Computed values

CdPbSiS4 (Fdd2, orthorhombic) by HSE06 hybrid DFT => calculated minimum vertical gap between the valence and conduction bands 3.41 eV
rock-salt AlP by r2SCAN meta-GGA => bulk modulus B 110 GPa; vs experiment: AlP (F-43m): bulk modulus 95 GPa
MoNb2Sb2AsTe4 (I-42m, tetragonal) by r2SCAN+rVV10 => bulk modulus B 111 GPa
Ag2Mn (I4/mmm, tetragonal) by r2SCAN meta-GGA => net spin moment 1.41 μB/atom
ZrNbC2 (P4/nmm) by r2SCAN, harmonic => lowest Γ-point optical phonon frequency (r2SCAN, negative if imaginary) 151 cm⁻¹, frequency of the top phonon branch at Γ at the r2SCAN level, ignoring LO-TO splitting 602 cm⁻¹, min. cell-doubling phonon freq. (r2SCAN, imaginary as negative) 60 cm⁻¹, max. imag. phonon freq. (r2SCAN, listed as negative, 0 if none) 0 cm⁻¹, maximum phonon frequency (r2SCAN) 692 cm⁻¹, avg. phonon freq. (DFT, r2SCAN) 367 cm⁻¹
Nb2C (P-3m1, trigonal), spin-orbit: if heavy by r2SCAN meta-GGA => electrical resistivity of a square nanowire 8 nm wide at 300 K (r2SCAN, with any SOC correction) 50.9 μΩ cm
VMg3O4 (P2/c, monoclinic) by Boltzmann equation in r2SCAN+U => r2SCAN+U BTE mode-averaged phonon linewidth normalized by frequency at 300 K 0.66 %
Hf7CeO16 (P1, triclinic) by r2SCAN meta-GGA => a-axis lattice thermal conductivity at 300 K (r2SCAN, phonon BTE) 6.14 W/(m K), lattice contribution to the thermal conductivity along b at 300 K (Boltzmann transport, r2SCAN meta-GGA) 6.20 W/(m K), κ_L along c at 300 K (r2SCAN-BTE) 5.89 W/(m K), Λ_50 at 300 K (phonon BTE, r2SCAN) 54.4 nm, directionally averaged lattice thermal conductivity κ_l at 300 K for a monoisotopic composition (Peierls–Boltzmann equation, r2SCAN) 5.91 W/(m K), relative weight of four-phonon processes in the scattering of heat-conducting phonons at 300 K (r2SCAN Boltzmann transport) 3.7 %